Calculated properties

pristine copper (111) substrate, surface Cu atom (bonded to 9 Cu, and to Ga of the adsorbate; level with the adsorbate-free surface's top heavy atom; one of 3 alike) beside intact adsorbed GaMe, θ = 1.14 nm⁻² | PBEsol ΔSCF on r2SCAN+rVV10 geometries (remark: its lab check passed, but had no case like this) | binding energy of the Cu 2p3/2 photoemission line (zero at the Fermi level, calibrated using one measured line): 932.91 eV | ΔBE(Cu 2p3/2) vs. the substrate peak: 0.10 eV